First-principles data

## MgZnO2 in space group Pmc2₁ with 3.12% Sb substitution on the Zn sublattice, 6.6×10²⁰ cm⁻³, ordered alloy, neutral dopants (periodic supercell), pristine r2SCAN lattice, site symmetry C_s, spin-orbit coupling excluded
LAK on r2SCAN geometries results
remark: not checked against measurements; another form is close in energy, and other methods may prefer it
change in VBM energy due to doping, with the host atom cores as reference: -0.015 eV
spectral weight retained by the valence band edge: 94 %
Sb contribution to the valence band maximum: 0.0 %
conduction-band shift ΔE_c relative to the undoped crystal, aligned at the host cores: 0.227 eV
fraction of spectral weight preserved at the conduction band edge: 82 %
CBM weight on Sb: 6.1 %

## 2H-MoS2 (P63/mmc) with Te on 2.08% of the S sites (7.7×10²⁰ cm⁻³), bulk layered crystal, periodic array of neutral dopants, at the undoped r2SCAN+rVV10 lattice, no spin-orbit coupling
HSE06 on r2SCAN+rVV10 geometries results
remark: not checked against measurements
change in VBM energy due to doping, with the host atom cores as reference: 0.012 eV
spectral weight retained by the valence band edge: 99 %
Te contribution to the valence band maximum: 0.7 %
conduction-band shift ΔE_c relative to the undoped crystal, aligned at the host cores: -0.031 eV
fraction of spectral weight preserved at the conduction band edge: 94 %
CBM weight on Te: 2.3 %

## MgZnO2 (Pmc21) with 6.25% of the Mg sites occupied by Sb (1.3×10²¹ cm⁻³), ordered alloy, neutral dopants (periodic supercell), pristine r2SCAN lattice, site symmetry C_s, spin-orbit coupling excluded
TASK on r2SCAN geometries results
remark: not checked against measurements; another form is close in energy, and other methods may prefer it
change in VBM energy due to doping, with the host atom cores as reference: -0.022 eV
spectral weight retained by the valence band edge: 86 %
Sb contribution to the valence band maximum: 0.1 %
conduction-band shift ΔE_c relative to the undoped crystal, aligned at the host cores: 0.182 eV
fraction of spectral weight preserved at the conduction band edge: 84 %
CBM weight on Sb: 6.9 %

## 2H-MoTe2 (space group P63/mmc) doped with 1.6×10²¹ cm⁻³ sulfur occupying 6.25% of the tellurium sites, layered bulk crystal, periodic neutral dopants, pristine r2SCAN+rVV10 cell, no SOC
LAK on r2SCAN+rVV10 geometries results
remark: not checked against measurements
change in VBM energy due to doping, with the host atom cores as reference: 0.070 eV
spectral weight retained by the valence band edge: 93 %
S contribution to the valence band maximum: 3.8 %

## Ge (Fd-3m) with Cd on 3.12% of the Ge sites (1.4×10²¹ cm⁻³), periodic array of neutral dopants, at the undoped r2SCAN lattice, no spin-orbit coupling, conduction band edge taken at L
DFT (r2SCAN) results
remark: not checked against measurements
change in VBM energy due to doping, with the host atom cores as reference: 0.424 eV
spectral weight retained by the valence band edge: 79 %
Cd contribution to the valence band maximum: 7.7 %
conduction-band shift ΔE_c relative to the undoped crystal, aligned at the host cores: 0.147 eV
fraction of spectral weight preserved at the conduction band edge: 86 %
CBM weight on Cd: 0.9 %

## P-4m2 GaAlAs2 with 6.8×10²⁰ Te atoms/cm³ occupying 3.12% of the As positions, long-range-ordered alloy, regularly spaced neutral dopants, constrained to the pristine r2SCAN cell, no SO coupling
TASK on r2SCAN geometries results
remark: not checked against measurements
change in VBM energy due to doping, with the host atom cores as reference: -0.056 eV
spectral weight retained by the valence band edge: 99 %
Te contribution to the valence band maximum: 2.6 %
conduction-band shift ΔE_c relative to the undoped crystal, aligned at the host cores: -0.062 eV
fraction of spectral weight preserved at the conduction band edge: 99 %
CBM weight on Te: 1.7 %

## Ca-substituted GaAs (F-43m, 3.12% Ca occupancy on the Ga site, 6.9×10²⁰ cm⁻³), non-SOC calculation, ordered array of neutral impurities, host at its undoped r2SCAN lattice constants
HSE06 on r2SCAN geometries results
remark: not checked against measurements
change in VBM energy due to doping, with the host atom cores as reference: 0.074 eV
spectral weight retained by the valence band edge: 92 %
Ca contribution to the valence band maximum: 2.4 %
conduction-band shift ΔE_c relative to the undoped crystal, aligned at the host cores: 0.045 eV
fraction of spectral weight preserved at the conduction band edge: 90 %
CBM weight on Ca: 0.0 %

## heavily doped β-Ga2O3 (C2/m) in which Nb occupies 1.67% of the Ga positions (N_Nb = 6.3×10²⁰ cm⁻³), neutral dopant in a periodic supercell, site coordinated by 6 O, undoped r2SCAN lattice parameters, C_s site symmetry, without SOC
TASK on r2SCAN geometries results
remark: not checked against measurements; dopant states pin the Fermi level, so the carrier count is an estimate
change in VBM energy due to doping, with the host atom cores as reference: -0.023 eV
spectral weight retained by the valence band edge: 99 %
Nb contribution to the valence band maximum: 0.0 %
E_v(minority spin) − E_v(majority spin): 0.000 eV
conduction-band shift ΔE_c relative to the undoped crystal, aligned at the host cores: 0.031 eV
fraction of spectral weight preserved at the conduction band edge: 96 %

## O-substituted AlP (F-43m, 3.12% O occupancy on the P site, 7.6×10²⁰ cm⁻³), periodic impurity array (q = 0), undoped r2SCAN latt. params., site sym. 3m, w/o SOC
TASK on r2SCAN geometries results
remark: not checked against measurements
change in VBM energy due to doping, with the host atom cores as reference: -0.024 eV
spectral weight retained by the valence band edge: 91 %
O contribution to the valence band maximum: 0.5 %
E_v(minority spin) − E_v(majority spin): 0.011 eV
conduction-band shift ΔE_c relative to the undoped crystal, aligned at the host cores: 0.038 eV
fraction of spectral weight preserved at the conduction band edge: 91 %